Computed values

Ta2VW3 (P4/mmm)
functional: rVV10
remark: doubtful: it includes the strain energy of another functional's geometry
ΔEf: -0.04 eV per atom